Simulation summary

With r²SCAN, we obtain for In3AlP4 [R-3m] a DOS near EF (about ±0.2 eV) of 0.450 states/eV per atom.
Calculations on the Hf2ZnC (001) surface [Cmcm] (6.7 Å film) with vdW-DF3-opt1 yield a DOS near EF (about ±0.2 eV) of 0.483 states/eV per atom.
Calculations on Ba4Mg3Cd [Im-3m] with r²SCAN yield a DOS near EF (about ±0.4 eV) of 0.911 states/eV per atom, a G_VRH of 11.24 GPa, an isotropic Young's modulus in the Voigt–Reuss–Hill (VRH) scheme of 27.80 GPa, a highest phonon frequency at q = 0 for the cell used in the calculation of 157.1 1/cm, an enthalpy of mixing ΔH_mix from the Pmma end members BaMg and BaCd of 6.033 meV/atom and a νH of 0.236.
Calculations on neutral interstitial Sr in SrPd3Au2 [P6/mmm] (36-atom cell, from the pure elements) with HSE (remark: doubtful: it includes the strain energy of another functional's geometry) yield a defect formation enthalpy ΔHf of -0.20 eV.
Calculations on neutral Rh on the S site (next to 1 Ir and 3 Rh) in IrRh5S8 [I-4m2] (28-atom cell, from the pure elements) with r²SCAN-L (remark: doubtful: it includes the strain energy of another functional's geometry) yield a defect formation enthalpy ΔHf of 3.07 eV.
With GGA-PBEsol, we obtain for MnPd4CuNi3 [Fmm2] a mean atomic volume of 12.7 Å^3/atom.
With HISS+SOC, we obtain for SrTeF6 [C2/m] a theoretical lowest direct bandgap of 5.890 eV.
With r²SCAN+D3(BJ), we obtain for a Ga-for-Se substitution (site 2 of 2) in SeO2 (selenium(IV) oxide) [Pmc21] (1 in 8) (remark: doubtful: the cell isn't fully relaxed) a total spin magnetic moment of the cell of 1 μB and a largest on-site spin moment of 0.759 μB.